First-principles data

Fe monomer at an A step (square microfacet) on Ir(111) | RPBE (remark: the same calculation in r2SCAN+rVV10 missed its lab check on metal adatoms) | adsorption energy at the step foot, relative to the free atom (negative = bound) -4.865 eV
Os/Os(0001), single adatom at a B-type step | r²SCAN+rVV10 (remark: this method missed its lab check on metal adatoms) | adsorption energy at the step foot, relative to the free atom (negative = bound) -7.222 eV
single Al adatom at an A-type step on Al(111) with 50% Zn in the edge row, at every other site | r²SCAN+rVV10 (remark: this method missed its lab check on metal adatoms; the adatom is metastable, as it's lower once it enters or rearranges the surface; the added element's arrangement is assumed) | adsorption energy at the step foot, relative to the free atom (negative = bound) -3.665 eV
Pd monomer at an A step (square microfacet) on Rh(111) | DFT-PBEsol (remark: the same calculation in r2SCAN+rVV10 missed its lab check on metal adatoms) | adsorption energy at the step foot, relative to the free atom (negative = bound) -4.648 eV
one adsorbed ruthenium atom at a step with a triangular microfacet (B type) on the (111) surface of silver | RPBE (remark: the same calculation in r2SCAN+rVV10 missed its lab check on metal adatoms; the adatom is metastable, as it's lower once it enters or rearranges the surface) | adsorption energy at the step foot, relative to the free atom (negative = bound) -2.760 eV
one adsorbed platinum atom at a step with a triangular microfacet (B type) on the (0001) surface of ruthenium | DFT-PBEsol (remark: the same calculation in r2SCAN+rVV10 missed its lab check on metal adatoms) | adsorption energy at the step foot, relative to the free atom (negative = bound) -6.666 eV
a single Ti adatom at a B step (with a triangular microfacet) of Pt(111) | r²SCAN+rVV10 (remark: this method missed its lab check on metal adatoms; the adatom is metastable, as it's lower once it enters or rearranges the surface; the slab's magnetism may be an artefact) | adsorption energy at the step foot, relative to the free atom (negative = bound) -7.354 eV
Ni monomer at an A step (square microfacet) on Ti(0001) | RPBE (remark: the same calculation in r2SCAN+rVV10 missed its lab check on metal adatoms) | adsorption energy at the step foot, relative to the free atom (negative = bound) -4.914 eV